ordered Cs0.5Rb0.5MgBi [P4mm], neutral Bi-site vacancy (site 1 of 2), 24 atoms per supercell by r2SCAN meta-GGA (remark: doubtful) -> net spin moment of the cell 1 μB
NiCu [C2/m] by r2SCAN meta-GGA -> magnetic moment 0.19 μB/atom
Ti4C3Ge MAX phase by DFT (PBEsol) -> density of states within about 0.4 eV of the Fermi level 0.275 states/eV per atom
Li2CdSiS4 [I-4], vanadium dopant on a Si site, 1-in-4 replacement by DFT (PBEsol) -> substitution energy 0.70 eV
Fe4Co3Ni [Pmmm], neutral Fe-site vacancy (next to 6 Co and 2 Ni), 32 atoms per supercell by N12 -> density of states within about 0.4 eV of the Fermi level 0.991 states/eV per atom, spin polarisation near the Fermi level -71.03 %, net spin moment of the cell 62.71 μB, largest spin moment on one atom 2.692 μB
MgMn2P2O8F2 [P1], neutral Mn-site vacancy (site 2 of 2), 30 atoms per supercell by HSE06 hybrid DFT -> mean outward shift of the defect site's first shell of neighbours 0.177 Å, largest shift of a host atom 1.370 Å
HfNb3O8 [R-3m], N dopant on an O site (site 1 of 4), 4.17% N doping by HSE06 hybrid DFT -> density of states within about 0.4 eV of the Fermi level 0.532 states/eV per atom
V3Cr4 [R-3], Ti dopant on a Cr site (next to 8 Cr), 1-in-16 replacement by rMS-RPBEl (remark: doubtful: it includes the strain energy of another functional's geometry) -> substitution energy 0.44 eV
Sc2IrPtIn4 [Amm2], neutral In-site vacancy (12-fold site), 24 atoms per supercell by rMS-RPBEl -> density of states within about 0.4 eV of the Fermi level 0.510 states/eV per atom
TiAgAl2 [P4/mmm], neutral Ti-site vacancy, 32 atoms per supercell by SCAN+rVV10 -> density of states within about 0.4 eV of the Fermi level 0.446 states/eV per atom
Hf2ZrC2N [P-3m1], (10-10) surface, 8.4 Å film by PET-OMat-S (machine-learned potential) -> surface energy 3.41 J/m2
ScZr4N5 [I4/m], (110) surface, 15.2 Å film by HSE06 hybrid DFT -> work function 2.10 eV